- C2N2Se in Pbca: N12 hole effective mass (harmonic mean over directions) 2.059 m_e
- rhombohedral BiFeO3 in R3c, +2% biaxial strain in the (11-20) plane: HSE06 hybrid DFT (remark: doubtful) hole effective mass (harmonic mean over directions) 1.832 m_e
- In2Si2O7 in Fd-3m, at 15 GPa: DFT (PBEsol) hole effective mass (harmonic mean over directions) 1.529 m_e
- MgAg2ZrSe4 in I-4, under biaxial strain of +1.2% in the (001) plane: AM05 hole effective mass (harmonic mean over directions) 1.064 m_e
- HfTiO4 in P-421m, +1% biaxial strain in the (001) plane, other dimensions held: DFT (PBEsol) hole effective mass (harmonic mean over directions) 2.607 m_e, energy relative to the unstrained structure 3.004 meV per atom, mean biaxial stress (tension positive) 4.478 GPa
- SiCl4 in I-43m, at 1 GPa: r²SCAN+D3(BJ) hole effective mass (harmonic mean over directions) 1.676 m_e, median optical transition energy 10.91 eV
- MgHgZnTe3 in Imm2, +5.4% shear strain between [010] and [001]: TPSS hole effective mass (harmonic mean over directions) 0.218 m_e
- C2N2Te in Cmce, at 1.5 GPa: r²SCAN+D3(BJ) hole effective mass (harmonic mean over directions) 1.015 m_e
- CsYS2 in R-3m: DFT (PBEsol) hole effective mass (harmonic mean over directions) 0.550 m_e
- InSbF6 in C2/m: DFT (PBEsol) (remark: doubtful) hole effective mass (harmonic mean over directions) 1.204 m_e
- NaAgTlPO4 in I-4: DFT (PBEsol) hole effective mass (harmonic mean over directions) 2.042 m_e
- C18H4Cl4As4S4 in P-1, uniaxial strain ε = -1.5% along [001]: r²SCAN+D3(BJ) (remark: doubtful) hole effective mass (harmonic mean over directions) 2.392 m_e